Calculated properties

| Crystal | Space group | System | Functional | Remark | Result |
|---|---|---|---|---|---|
| Q³ α-cristobalite SiO2(101) surface (4.9 SiOH nm⁻²) | - | band of the Ru-C stretch of CH bonded to two C and Ru (one mode per cell) at the reacting site after the step O-H* + RuCp2 → O-Ru(C5H5)* + CpH, 1.6 nm² supercell | r2SCAN+rVV10 | the product may have lower forms | avg. bond length (stretching bonds) 2.085 Å; k∥ (Cartesian, interatomic, along the bond) 9.7 eV/Å² |
| zinc-blende SiGe | F-43m | Hg on Si's site, an ordered alloy, charge -2, atom: Si with 4 Ge at 2.37 to 2.41 Å, 3.9 Å from the defect | r2SCAN ΔSCF | such values missed their lab check; one k-point can split like atoms by about 0.3 eV; the frozen core may make Si's shifts 10 to 20% too large | Si 2p core-electron binding energy shift (ΔCEBE) relative to the pristine lattice -0.58 eV; initial-state Si 2p binding-energy shift with respect to the pristine crystal -0.57 eV; final-state term of the Si 2p CLS (referenced to the defect-free bulk) -0.01 eV |